| Crystal | Theory | Remark | Relative energy of substitutional Se, referenced to the most stable Se state there [eV] | E(Se_Rh + V_Rh pair) − E(most stable Se state there) [eV] |
|---|---|---|---|---|
| diffusion of selenium in bulk rhodium | PBEsol | the same calculation in r2SCAN missed its lab check | 0.00 | 1.47 |